A sheet of HfTiS2Se2 (P2/m) (2 layers) was studied in r2SCAN meta-GGA, where its calculated band gap equals 0.00 eV. Within DFT (PBE), Be2CaP2 (C2/m) is found to have a calculated band gap of 0.74 eV.